Computed values

When AlNiRhTi (F-43m) is calculated with BEEF-vdW (remark: without LO-TO splitting), the highest Γ-point phonon frequency is 301 cm-1.
We ran PBEsol on Zr2HfSiC4 (P3m1) (+0.75% (11-20) biaxial strain) and found that its lowest q = 0 optical phonon frequency ν_opt (minus sign if imaginary) is 42.47 cm-1.
When In2Li2STe3 (C2) is calculated with PBEsol, the orientationally averaged effective hole mass (harmonic average) is 0.336 mₑ, the shear modulus (VRH average) is 12.08 GPa, the VRH-averaged elastic modulus E is 31.80 GPa, the Poisson's ratio from the Hill-averaged bulk and shear moduli is 0.316 and the longitudinal sound velocity v_l (polycrystalline) is 3.117 km/s.
We ran r2SCAN on Mn2LaGe2 (Fmmm) and found that its a-axis lattice constant is 5.999 Å, its unit cell dimension b is 6.004 Å, its lattice constant c is 11.17 Å, its volumetric mass density is 6.505 g cm⁻³, its mean nearest-neighbour distance is 2.725 Å and its mean separation ⟨d⟩ between manganese and its 4 closest neighbors is 2.588 Å.
When MnSn2 (I4/mcm) is calculated with HSE06, the calculated E_gap is 0.00 eV.
When NiCoP (P4/nmm) is calculated with r2SCAN (remark: without LO-TO splitting), the highest Γ-point phonon frequency is 493 cm-1.
When AlB4N5 (I-4m2) (at 5 GPa) is calculated with r²SCAN50, the calculated smallest valence-to-conduction band gap at the same k-point is 8.161 eV.
When GaAlBaSe4 (Ama2) is calculated with r2SCAN, the calculated smallest valence-to-conduction band gap at the same k-point is 2.937 eV.
We ran PBEsol on Zn3MgS2Se2 (Pm) and found that its E_f is -0.88 eV atom⁻¹.
We ran SevenNet-0 (machine-learned potential) on Sn2ZnLa (P4/nmm) (remark: without LO-TO splitting) and found that its highest Γ-point phonon frequency is 150 cm-1.
We ran SevenNet-l3i5 (machine-learned potential) on SrBaLi2Sb2 (P-3m1) and found that its shear modulus (VRH average) is 16.63 GPa, its VRH-averaged elastic modulus E is 42.80 GPa, its C11 is 62.39 GPa, its C12 is 20.83 GPa, its C13 is 24.69 GPa and its C33 is 40.87 GPa.
We ran evGW0@r²SCAN on rhombohedral BaTiO3 (R3m) (+0.5% uniaxial strain along [11-20]) and found that its calculated E_gap is 4.29 eV. Experimentally, unstrained BaTiO3 (tetragonal, P4mm) has a band gap of 3.2 eV (approximate).